compound  system  functional  remark  result
WOCl* → WO* + Cl* on the Si-terminated tetragonal WSi2(112) surface  -  RPBE//rev-vdW-DF2  this method puts whole depositions too far uphill  reaction energy relative to isolated adsorbed species, without coadsorbate interactions -0.16 eV
H atom transfer from adsorbed CH3NCCH2 to the Si-terminated CoSi2(111) surface, leaving CH2CNCH2*  -  optB88-vdW//rev-vdW-DF2  not checked against measurements  reaction energy relative to isolated adsorbed species, without coadsorbate interactions 1.05 eV
the reaction RuF* → Ru* + F* on Ru(0001) precovered with 9.8 NH per nm²  1.02 nm² cell  RPBE//rev-vdW-DF2  this method puts whole depositions too far uphill; the layer rearranges into a higher form than its reference, and a lower one may exist  reaction energy relative to isolated adsorbed species, without coadsorbate interactions 1.00 eV
reaction iPr-amd* + HI* → HiPr-amd* + I* on Co(0001)  HiPr-amd: N,N'-diisopropylacetamidine, iPr-amd: N,N'-diisopropylacetamidinate  optB88-vdW//rev-vdW-DF2  not checked against measurements  reaction energy relative to isolated adsorbed species, without coadsorbate interactions -1.67 eV
a-MoO3 with 4.1 OH/nm² (Mo native oxide model)  reaction O-H* + Hf(NMe2)4 → O-Hf(NMe2)3* + HNMe2 (Hf(NMe2)4 = tetrakis(dimethylamido)hafnium) at a full inhibitor layer of ethanol (bound by EtOH + OH* → C2H5O* + H2O; 3.4 per nm²), 1.46 nm² cell  r2SCAN+rVV10  not checked against measurements; may be too low, as electrons probably enter the slab's coarsely sampled conduction band; one patch of a glass that a learned potential made  energy of the separated products relative to the separated reactants -1.56 eV
decomposition of surface-bound C2H5 to surface-bound C2H4 and hydrogen adatom on Mo(321)  -  r2SCAN+rVV10//rev-vdW-DF2  not checked against measurements  reaction energy relative to isolated adsorbed species, without coadsorbate interactions -0.50 eV
H-covered Si(001)-2×1, with its top three layers of Ge  reaction H* + H* → H2(g) (recombinative desorption; both atoms leave one Ge atom) with both atoms from the first of two neighbouring top atoms that aren't dimerised (GeH-H and GeH-H), 2.36 nm² cell  ωB97M-V//r2SCAN+rVV10 with a CCSD(T) cluster correction  not checked against measurements  reaction energy including product desorption 1.07 eV; reaction energy to the adsorbed products, before desorption 1.27 eV
bare C54-TiSi2(001) slab  reaction [C2H3O2]* + Hf(NMe2)4 → NMe2* + [C2H3O2]Hf(NMe2)3* (Hf(NMe2)4 = tetrakis(dimethylamido)hafnium) at a full inhibitor layer of acetic acid (bound by AcOH → C2H3O2* + H*; 3.2 per nm²), less one molecule per cell,, 1.57 nm² cell  r2SCAN+rVV10  not checked against measurements; the slab has a lower form  final-state energy with products adsorbed, relative to reactants at infinite separation -1.26 eV
methylated amorphous SiO2 with 2.8 Si-CH3/nm² and 1.4 OH/nm² (model of SiOCH)  reaction PhCOOH → C7H5O2* + H* (by O-H scission, opening one of the surface's Si-O bonds; PhCOOH = benzoic acid), 1.45 nm² cell  HSE06-D3(BJ)//r2SCAN+rVV10  not checked against measurements; one patch of a glass that a learned potential made; the slab may have a lower form  final-state energy with products adsorbed, relative to reactants at infinite separation -0.04 eV
amorphous HfO2 with 6.7 OH per nm²  reaction O-H* + Ru(EtCp)(dmpd) → O-Ru(EtCp)* + Hdmpd (Ru(EtCp)(dmpd) = (2,4-dimethylpentadienyl)(ethylcyclopentadienyl)ruthenium), 1.19 nm² cell  ωB97M-V//r2SCAN+rVV10  not checked against measurements; one patch of a glass that a learned potential made  final-state energy with products adsorbed, relative to reactants at infinite separation -0.66 eV; energy of the separated products relative to the separated reactants 0.34 eV; energy of desorption of the volatile product 1.00 eV
otherwise hydrogen-terminated Ge(001) 2x1 surface  reaction SiCl2(g) → SiCl2* (addition to dangling bonds; the Si atom bridges the two sites) at the two atoms of one dimer (bare Ge and bare Ge), 2.56 nm² cell  HSE06-D3(BJ)//r2SCAN+rVV10  not checked against measurements  reaction energy from separated reactants to product -2.42 eV
fluorinated β-Ga2O3(010), with 2.9 terminal F and 8.7 bridging F per nm²  etch step *GaF3 + HCl(g) → *GaF3-Cl + H (on 1 O) (HCl splitting its H-Cl bond), 1.37 nm² cell  HSE06-D3(BJ)//r2SCAN+rVV10  not checked against measurements; other bonds change too; the product isn't quite the equation's; the surface is metastable, as it has a lower form  product energy relative to the separated reactants -0.95 eV
reaction CH* → C* + H* on Ru/Si-terminated CsCl-type RuSi(110)  -  optB88-vdW//rev-vdW-DF2  not checked against measurements  reaction energy relative to isolated adsorbed species, without coadsorbate interactions 0.44 eV
SiICH3* → CH3* + SiI* on Si-terminated tetragonal MoSi2(112)  -  optB88-vdW//rev-vdW-DF2  not checked against measurements; the surface itself rearranges  reaction energy relative to isolated adsorbed species, without coadsorbate interactions -0.08 eV
pristine Cu(111)  reaction Hf(NMe2)4 → C8H23HfN4* + H* (by C-H scission; Hf(NMe2)4 = tetrakis(dimethylamido)hafnium) at a full inhibitor layer of ethanol (bound by EtOH → C2H5O* + ½ H2; 4.7 per nm²), 1.48 nm² cell  r2SCAN+rVV10  not checked against measurements; a product has no bond to the surface, and might desorb; the inhibitors move aside, over an unknown barrier  final-state energy with products adsorbed, relative to reactants at infinite separation 0.68 eV
*RhCl(PF3)2 + *AlCl2 → *Rh(PF3)2 + *AlCl3 on the mixed Al/Rh-terminated RhAl(110) surface  -  RPBE//rev-vdW-DF2  this method puts whole depositions too far uphill  reaction energy relative to isolated adsorbed species, without coadsorbate interactions -0.72 eV
AlH2Cl* → AlH2* + Cl* on the Al-terminated θ-CuAl2(001) surface  -  rev-vdW-DF2  this method puts whole depositions too far uphill  reaction energy relative to isolated adsorbed species, without coadsorbate interactions 0.00 eV
pristine W(110)  reaction Hf(NMe2)4 → Hf(NMe2)3* + NMe2* (Hf(NMe2)4 = tetrakis(dimethylamido)hafnium) at a full inhibitor layer of 1,3-diisopropylimidazol-2-ylidene (bound by IiPr → C9H15N2* + ½ H2; 1.3 per nm²), 1.48 nm² cell  r2SCAN+rVV10  not checked against measurements  final-state energy with products adsorbed, relative to reactants at infinite separation -1.14 eV
CH3C(CH)NC(CH3)N* → CH3C(CH)N* + CH3CN* on Al/Ni-terminated NiAl(110)  -  optB88-vdW//rev-vdW-DF2  not checked against measurements  reaction energy relative to isolated adsorbed species, without coadsorbate interactions 0.35 eV
amorphous Al2O3 with 7.2 OH per nm²  reaction O-H* + MoCl5 → O-MoCl4* + HCl at a full inhibitor layer of iodoethane (bound by EtI + H* → C2H5* + HI; 4.5 per nm²), 1.11 nm² cell  optB88-vdW//r2SCAN+rVV10  not checked against measurements; one patch of a glass that a learned potential made; the slab has a lower form  energy of the separated products relative to the separated reactants -1.01 eV
amorphous TiO2 with 4.1×10¹⁴ OH/cm²  reaction O-H* + RuCp2 → O-Ru(C5H5)* + CpH (RuCp2 = bis(cyclopentadienyl)ruthenium), 1.46 nm² cell  rev-vdW-DF2//r2SCAN+rVV10  not checked against measurements; one patch of a glass that a learned potential made  final-state energy with products adsorbed, relative to reactants at infinite separation 0.53 eV; energy of the separated products relative to the separated reactants 0.99 eV; energy of desorption of the volatile product 0.46 eV
hydrogenated amorphous silicon carbonitride (SiCN:H) with 39% H (modelled as Si36N22C28H54)  reaction Si-CH3 + H2 → Si-H + CH4 of one molecule with one Si-CH3 bond, at one 1.86 Å bond picked for a low transition state, with the attacked Si bonded to 3 N and 1 C, and the leaving C to 3 H and 1 Si at angles of 109°, 112° and 113° to the bond  rev-vdW-DF2 on r2SCAN+rVV10 geometries  the same calculation in r2SCAN+rVV10 missed its lab check on reaction energies; the glass is a bond-switching model  reaction energy (relative to the gas-phase molecule and pristine glass, by-product in the gas phase, negative if exothermic) -0.06 eV
SiHOC(CF3)(CHC(CF3)(O))_ad → hfac_ad + SiH_ad at the iridium (211) surface  hfac: hexafluoroacetylacetonate  rev-vdW-DF2  not checked against measurements  reaction energy relative to isolated adsorbed species, without coadsorbate interactions -0.51 eV
decomposition of adsorbed SiBr2CH3 to adsorbed SiBrCH3 and adsorbed Br on silicon-terminated TiSi(210) (indexed with b < c < a)  -  r2SCAN+rVV10//rev-vdW-DF2  not checked against measurements  reaction energy relative to isolated adsorbed species, without coadsorbate interactions 0.00 eV
the reaction CH3C(CH2)NH2* → CH2C(CH2)NH2* + H* on Ni-terminated δ-Ni2Si(100) (axes b < a < c)  -  r2SCAN+rVV10//rev-vdW-DF2  not checked against measurements  reaction energy relative to isolated adsorbed species, without coadsorbate interactions 0.24 eV
Pt(CH3)2* → Pt(CH2)(CH3)* + H* step on the Si-terminated PtSi(011) slab (axes b < a < c)  -  optB88-vdW//rev-vdW-DF2  this method puts whole depositions too far uphill; a pose with a barely broken bond is lower  reaction energy relative to isolated adsorbed species, without coadsorbate interactions -0.02 eV
the reaction Ir(CH2CHCH2)3* → Ir(CH2CHCH2)2(CH2CHCH)* + H* on Si-terminated IrSi(011) (axes b < a < c)  -  r2SCAN+rVV10//rev-vdW-DF2  this method puts whole depositions too far uphill  reaction energy relative to isolated adsorbed species, without coadsorbate interactions -1.40 eV
the reaction CH3CC* → CH3C* + C* on Al-terminated γ-TiAl(110)  -  rev-vdW-DF2  not checked against measurements  reaction energy relative to isolated adsorbed species, without coadsorbate interactions 0.10 eV
amorphous Ta2O5 with 4.7×10¹⁴ OH/cm²  reaction EtOH → OEt* + H* (by O-H scission; EtOH = ethanol), 1.27 nm² cell  r2SCAN+rVV10  not checked against measurements; one patch of a glass that a learned potential made; the slab has a lower form  final-state energy with products adsorbed, relative to reactants at infinite separation -1.06 eV
transfer of one chlorine atom from adsorbed Al(CH3CH(CH2)CH3)Cl2 to the Al/Sc-terminated Al3Sc(111) surface leaving adsorbed Al(CH3CH(CH2)CH3)Cl  -  RPBE//rev-vdW-DF2  this method puts whole depositions too far uphill  reaction energy relative to isolated adsorbed species, without coadsorbate interactions -0.26 eV
reaction Ta(CH3OH)N* → TaN* + CH3OH* on N-terminated ε-TaN(10-11)  -  optB88-vdW//rev-vdW-DF2  this method puts whole depositions too far uphill  reaction energy relative to isolated adsorbed species, without coadsorbate interactions -0.11 eV
clean AlN(10-10)  reaction H2O(g) → OH* + H* (dissociative adsorption; OH goes to the Al atom and H to the N atom) at two bonded surface atoms (bare Al and bare N), 1.23 nm² cell  r2SCAN+rVV10  not checked against measurements  reaction energy from separated reactants to product -3.19 eV